Computed values

## gas-phase reaction NiF2 → NiF + F
PBE0-D3(BJ) results
interatomic distance from nickel to the fluorine atom of the leaving ligand in the reactant: 1.698 Å
sum of Wiberg-Mayer bond orders to the leaving ligand: 0.59
compliance-based force constant of the bond that breaks: 442 N/m
atoms-in-molecules (AIM) charge on the leaving ligand in the reactant: -0.66 e
vertical electronic dissociation energy (unrelaxed fragments): 496 kJ mol⁻¹